First-principles data

| crystal | space group | system | theory | remark | result |
|---|---|---|---|---|---|
| tetragonal Mo5Ge3 | I4/mcm | uniaxially strained by -0.75% along [110] | DFT-r2SCAN | - | D(E) averaged from about 0.4 eV below to about 0.4 eV above EF 0.635 states/eV per atom; E_strain 0.848 meV/atom; σ_uniaxial (tensile > 0) -2.419 GPa |
| rhombohedral TiWCo9Cu | R3m | uniaxially strained by +0.75% along [1-100] | DFT-r2SCAN | doubtful | D(E) averaged from about 0.4 eV below to about 0.4 eV above EF 0.805 states/eV per atom; spin polarisation in the vicinity of the Fermi level -63.72 %; maximum local spin moment 1.653 Bohr magnetons; E_strain 0.426 meV/atom; σ_uniaxial (tensile > 0) 1.525 GPa |
| cubic P | Pa-3 | external pressure of 3 GPa | r2SCAN+D3(BJ) | doubtful | D(E) averaged from about 0.4 eV below to about 0.4 eV above EF 0.319 states/eV per atom |
| trigonal Ag8CuSn3 | P3m1 | external pressure of 1 GPa | OFR2 | doubtful | D(E) averaged from about 0.4 eV below to about 0.4 eV above EF 0.357 states/eV per atom |